Simulation summary

OFR2 predicts that Ba₃Co₂O₆ in I4/mmm has a magnetic moment of 0.58 μB per atom.
PBEsol gives MgGeF₆ in P3̄1c (at the lattice parameters of MgTiF₆) an onset of strong absorption (10 per μm) of 6.490 eV, a reflectance at 589 nm of 3.408 %, a refractive index at 589 nm of 1.453, an extinction coefficient at 589 nm of 0.000, a refractive index at 193 nm of 1.657 and an extinction coefficient at 193 nm of 0.147.
PBEsol gives EuTaSe₄ in C2/c (remark: doubtful: the average over energy may be far from the value at the Fermi level itself, and can even change the other way) a density of states within about 0.4 eV of the Fermi level of 1.368 states/eV per atom.
LDA predicts that Nb₂Mo₂AgCu₃ in P4mm ((001) biaxial strain, ε = +1.6%) has a density of states within about 0.2 eV of the Fermi level of 0.778 states/eV per atom.
SCAN+rVV10 predicts that MgCdZnHgTe4 in Pmm2 has a calculated band gap of 0.84 eV.
HSE06 gives PbZnTe₂ in P4/mmm a density of states within about 0.2 eV of the Fermi level of 0.204 states/eV per atom and a mean Fermi velocity of 7.232 10⁵ m/s.
r2SCAN+D3(BJ) predicts that C₃H₅N₅ in P2₁/c (under an applied pressure of 4 GPa) has a lowest optical phonon at the zone centre (negative if imaginary) of 39.84 cm⁻¹.
LAK gives Ti₂Ir₃CuSi₄ in P4̄m2 (remark: doubtful: it includes the strain energy of another functional's geometry) a formation energy of -0.64 eV per atom.
PBEsol gives CoCu₅ in P4/mmm a calculated band gap of 0.00 eV.
PET-OMAD-S (machine-learned potential) gives ZnGa₂O₄ spinel (-0.8% axial strain in the [001] direction) a volume of 10.4 Å³ per atom.
mTASK gives Mg₆GeO₈ in Fm3̄m (ε_biax = +1.6% in the (001) plane, all other strains zero) (remark: doubtful) a hole mass (harmonic mean over directions) of 1.456 m_e.
BEEF-vdW predicts that RuNiCo₄ in C2/m (at the lattice parameters of RuIrCo₄) has a magnetic moment of 1.47 μB per atom.